Calculated properties

crystal; symmetry; functional; result
Ba2 Cu3 O6 Tm1; P4/mmm; r2SCAN+U; largest sphere-integrated spin magnetic moment (4f moments omitted) 0.59 μ_B
Co1 Ge1 Nd1; P4/nmm; r2SCAN; largest sphere-integrated spin magnetic moment (4f moments omitted) 1.50 μ_B
Ba2 Cu3 Er1 O6; P4/mmm; r2SCAN+U; largest sphere-integrated spin magnetic moment (4f moments omitted) 0.59 μ_B
NdMn6Ge6; P6/mmm; r2SCAN; "largest sphere-integrated spin magnetic moment (4f moments omitted) 2.51 μ_B; stabilization energy of the best altermagnetic state over the best competing magnetic state -125 meV per magnetic atom"
Ho2 Mn12 P7; P6̄; r2SCAN; largest sphere-integrated spin magnetic moment (4f moments omitted) 3.72 μ_B
NdFeGe2; P-1; r2SCAN; largest sphere-integrated spin magnetic moment (4f moments omitted) 2.19 μ_B
double perovskite Sr₂TbRuO₆; -; r2SCAN; "largest sphere-integrated spin magnetic moment (4f moments omitted) 1.60 μ_B; mean spin-splitting energy over the uppermost 1 eV of the occupied bands 0.015 eV; splitting between spin-up and spin-down bands averaged over the bottom 1 eV of empty states 0.009 eV; stabilization energy of the best altermagnetic state over the best competing magnetic state -0.6 meV per magnetic atom"
Ba1 Ni1 O5 Tm2; Pnma; r2SCAN+U; "largest sphere-integrated spin magnetic moment (4f moments omitted) 1.61 μ_B; stabilization energy of the best altermagnetic state over the best competing magnetic state -0.8 meV per magnetic atom"
Cu1 O14 S2 Sm2 Te2; P1̄; r2SCAN+U; largest sphere-integrated spin magnetic moment (4f moments omitted) 0.72 μ_B
Nd2NiO4; I4/mmm; r2SCAN+U; largest sphere-integrated spin magnetic moment (4f moments omitted) 1.58 μ_B
Ni5 Pr1 Sn1; P6₃/mmc; r2SCAN; largest sphere-integrated spin magnetic moment (4f moments omitted) 0.55 μ_B
TbTi2Ga4; I4/mmm; r2SCAN; largest sphere-integrated spin magnetic moment (4f moments omitted) 0.77 μ_B
NdCrTeO6; P-31c; r2SCAN+U; largest sphere-integrated spin magnetic moment (4f moments omitted) 2.43 μ_B
Ba1 Mn2 O5 Pr1; P4/mmm; r2SCAN+U; largest sphere-integrated spin magnetic moment (4f moments omitted) 3.69 μ_B
Pr4Mn2As5; P-3m1; r2SCAN; largest sphere-integrated spin magnetic moment (4f moments omitted) 4.00 μ_B
Ge2 Mn2 Tb1; I4/mmm; r2SCAN; largest sphere-integrated spin magnetic moment (4f moments omitted) 3.53 μ_B